Simulation summary

Calculations on Tm3B5O12 (space group Pmna) with r²SCAN yield a hole eff. mass (c direction) of 2.5 m_e, a hole mass along the b-axis of 14 m_e and a m_h* along a of 18 m_e.
With r2SCAN+U, we obtain for spinel ZnMn2O4 a hole effective mass in the ab plane of 4.5 m_e and a hole eff. mass (c direction) of 1.1 m_e.
Calculations on CsRbAuI (space group R3m) with r2SCAN+rVV10 yield a hole effective mass in the ab plane of 3.6 m_e and a hole eff. mass (c direction) of 19 m_e.
With r2SCAN+rVV10, we obtain for SrEuBr4 (space group P2/m) a hole mass along the b-axis of 21 m_e.
With r2SCAN+U, we obtain for CoInF5 (space group C2/c) a hole effective mass m_h* at 6° from the (100) normal of 45 m_e.
With r2SCAN+rVV10, we obtain for SrMgSbI (space group R-3m) a hole effective mass in the ab plane of 0.70 m_e.
With r2SCAN+rVV10, we obtain for K3PmY2Te6 (space group C2/m) a hole mass along the b-axis of 0.39 m_e, a m_h* along a of 0.39 m_e and a m_h* (⊥ ab plane) of 2.2 m_e.
With r2SCAN+rVV10, we obtain for AlNb4Te8 (space group R3m) a hole effective mass in the ab plane of 5.3 m_e and a hole eff. mass (c direction) of 2.2 m_e.
Calculations on Cs6OBr4 (space group R-3c) with r2SCAN+rVV10 yield a hole eff. mass (c direction) of 47 m_e.
With r2SCAN+rVV10, we obtain for C4H8ClN (space group P2_1/c) a hole eff. mass (c direction) of 4.0 m_e and a hole mass along the b-axis of 9.1 m_e.
With r2SCAN+rVV10, we obtain for PdGa2I8 (space group C2/m) a hole mass along the b-axis of 0.62 m_e, a hole effective mass m_h* at 2° from the (100) normal of 2.3 m_e and an effective mass of holes at 2° to the c-axis of 9.9 m_e.
Calculations on BaSb2O6 (space group P-31m) with r²SCAN yield a hole effective mass in the ab plane of 5.1 m_e and a hole eff. mass (c direction) of 3.2 m_e.
Calculations on LiSc3Pu3S8 (space group R-3m) with r²SCAN yield a hole effective mass in the ab plane of 19 m_e and a hole eff. mass (c direction) of 16 m_e.
Calculations on Tl2Pb2O3 (space group C2/c) with r²SCAN yield a hole effective mass at 9° from the a axis of 1.3 m_e, a hole mass along the b-axis of 1.4 m_e and a hole mass 9° off the ab-plane normal of 3.0 m_e.
With r²SCAN, we obtain for Ba2ReO5(OH) (space group Cm) a hole mass along the b-axis of 3.5 m_e, a hole mass 2° off the ab-plane normal of 3.7 m_e and a hole effective mass at 2° from the a axis of 20 m_e.
Calculations on SrAg2F11 (space group I4/mcm) with r²SCAN yield a hole effective mass in the ab plane of 1.1 m_e.
Calculations on C6H16N6NiS2 (space group P-1) with r2SCAN+rVV10 yield a hole effective mass at 2° from the b axis of 3.7 m_e and a hole effective mass at 16° from [10−1] of 48 m_e.
With r2SCAN+rVV10, we obtain for C18H32N8O6PtS4 (space group P-1) a hole effective mass at 7° from the normal to the ac plane of 13 m_e, a hole mass 11° off the ab-plane normal of 29 m_e and a hole effective mass at 7° from the a axis of 46 m_e.
With r2SCAN+rVV10, we obtain for RaLaBr5 (space group C2/c) a hole effective mass at 7° from the a axis of 0.71 m_e, a hole mass 7° off the ab-plane normal of 1.5 m_e and a hole mass along the b-axis of 3.6 m_e.
Calculations on CsCu2SbCl6 (space group R-3) with r2SCAN+rVV10 yield a hole effective mass in the ab plane of 12 m_e.
With r²SCAN, we obtain for LaSe2F (space group C2/m) a hole mass along the b-axis of 0.42 m_e, a hole mass 13° off the ab-plane normal of 0.69 m_e and a hole effective mass at 13° from the a axis of 5.7 m_e.
With r2SCAN+rVV10, we obtain for ZrSnTe3 (space group Pnma) a hole mass along the b-axis of 0.50 m_e, a m_h* along a of 0.84 m_e and a hole eff. mass (c direction) of 3.4 m_e.
With r2SCAN+U, we obtain for Ba2Ni(BO3)2 (space group C2/m) a hole mass along the b-axis of 1.3 m_e, a hole effective mass at 4° from the a axis of 1.8 m_e and a hole mass 4° off the ab-plane normal of 10 m_e.
With r2SCAN+U, we obtain for LiMnGe2O6 (space group C2/c) a hole effective mass at 8° from the a axis of 3.8 m_e, a hole mass along the b-axis of 5.9 m_e and a hole mass 8° off the ab-plane normal of 22 m_e.
With r2SCAN+rVV10, we obtain for Rb2Mg5As4 (space group Cmcm) a m_h* along a of 0.61 m_e, a hole eff. mass (c direction) of 0.73 m_e and a hole mass along the b-axis of 1.5 m_e.
With r²SCAN, we obtain for K5ThF9 (space group Cmc2_1) a hole eff. mass (c direction) of 38 m_e.
With r²SCAN, we obtain for RbAgTcF6 (space group P-31c) a hole effective mass in the ab plane of 24 m_e and a hole eff. mass (c direction) of 15 m_e.
Calculations on CsLaGe2Br8 (space group P-1) with r2SCAN+rVV10 yield a hole effective mass at 16° from [111] of 1.6 m_e, a hole effective mass at 9° from [01−1] of 2.4 m_e and a hole effective mass m_h* at 28° from the (100) normal of 4.2 m_e.
With r²SCAN, we obtain for Sr5CaO6 (space group C2/m) a hole effective mass at 34° from the a axis of 1.3 m_e, a hole mass 34° off the ab-plane normal of 1.6 m_e and a hole mass along the b-axis of 1.6 m_e.
Calculations on ordered Sb2Se1.5S1.5 (space group Pmc2_1) with r2SCAN+rVV10 yield a hole mass along the b-axis of 0.76 m_e, a m_h* along a of 1.2 m_e and a hole eff. mass (c direction) of 4.4 m_e.
With r2SCAN+U, we obtain for LaMoO4 (space group C2/c) a hole effective mass at 3° from the a axis of 17 m_e and a hole mass along the b-axis of 23 m_e.
With r2SCAN+rVV10, we obtain for Rb3PbSn2Cl9 (space group P-3m1) a hole effective mass in the ab plane of 0.15 m_e and a hole eff. mass (c direction) of 0.14 m_e.